Computed values

Li$_{2}$Pt$_{3}$B (#212) by r²SCAN -> E$_{f}$ -0.6 eV/atom
PmTaO$_{4}$ (#14) by r²SCAN -> E$_{f}$ -3.5 eV/atom
Be(OH)2 (P212121) by r²SCAN -> E$_{f}$ -1.8 eV/atom [experiment: formation enthalpy = -216.5 kcal/mol (beta, 298 K)]
GeSi$_{2}$O$_{6}$ (#136) by r²SCAN -> E$_{f}$ -2.5 eV/atom
YCo$_{4}$P$_{3}$ (#123) by r²SCAN -> E$_{f}$ -0.8 eV/atom
K$_{2}$Si$_{2}$O$_{5}$ (#15), no spin by r²SCAN -> E$_{f}$ -2.6 eV/atom [experiment: K2Si2O5 (phase not stated): formation enthalpy = -593.5 kcal/mol (298 K, crystalline, from the elements)]
Na$_{3}$BO$_{3}$ (#36) by GGA-PBEsol -> E$_{f}$ -2.0 eV/atom
K$_{3}$BF$_{6}$ (#225) by r²SCAN -> E$_{f}$ -2.8 eV/atom
YIrH$_{4}$ (#63) by GGA-PBEsol -> E$_{f}$ -0.5 eV/atom
Y2MgAu2 (P4/mbm) by GGA-PBE -> E$_{f}$ -0.8 eV/atom
AlF3 (I4132) by r2SCAN+rVV10 -> E$_{f}$ -3.7 eV/atom [experiment: AlF3 (R-3c): formation enthalpy = -1504 kJ/mol (298 K)]
Cd$_{3}$AsSeCl (#8) by r²SCAN -> E$_{f}$ -0.6 eV/atom
NaHfOsH$_{6}$ (#216) by r²SCAN -> E$_{f}$ -0.3 eV/atom
Y$_{2}$AlGe$_{2}$ (#127) by r²SCAN -> E$_{f}$ -0.8 eV/atom
(HF)$_{3}$(NF$_{3}$) (#146) by r2SCAN+rVV10 -> E$_{f}$ -1.2 eV/atom
KSr$_{2}$Ca$_{2}$Ta$_{3}$S$_{12}$ (#122) by r²SCAN -> E$_{f}$ -1.6 eV/atom
TlNb$_{3}$Te$_{3}$ (#176) by r2SCAN+rVV10 -> E$_{f}$ -0.4 eV/atom
CsBiSbF$_{7}$ (#1) by r²SCAN -> E$_{f}$ -2.7 eV/atom
L12 TaRh$_{3}$ by r²SCAN -> E$_{f}$ -0.6 eV/atom
ZnHf(BO$_{3}$)$_{2}$ (#149), no spin by r2SCAN+rVV10 -> E$_{f}$ -2.8 eV/atom
NaBi(CO3)2 (Pmc21) by HSE -> E$_{f}$ -1.5 eV/atom
K$_{2}$NaInP$_{2}$ (#72) by r2SCAN+rVV10 -> E$_{f}$ -0.6 eV/atom
LaPt$_{2}$Cd$_{2}$ (#139) by r²SCAN -> E$_{f}$ -0.8 eV/atom
Ba$_{6}$Pd$_{2}$Si (#189) by GGA-PBEsol -> E$_{f}$ -0.3 eV/atom
Al$_{2}$SbP (#122) by r2SCAN+rVV10 -> E$_{f}$ -0.4 eV/atom
Te$_{7}$O$_{12}$F$_{4}$ (#1) by r2SCAN+rVV10 -> E$_{f}$ -1.4 eV/atom
Rb$_{3}$CuSi$_{4}$ (#40) by r²SCAN -> E$_{f}$ -0.1 eV/atom
CaHf2S4 (P2/m) by r²SCAN -> E$_{f}$ -1.9 eV/atom
Li$_{2}$TlSn (#225) by r²SCAN -> E$_{f}$ -0.3 eV/atom
L-SbOF (#62) by r2SCAN+rVV10 -> E$_{f}$ -1.9 eV/atom
AuAsTe$_{2}$ (#156) by HSE -> E$_{f}$ 0.1 eV/atom
K$_{2}$AuSb (#63) by r2SCAN+rVV10 -> E$_{f}$ -0.6 eV/atom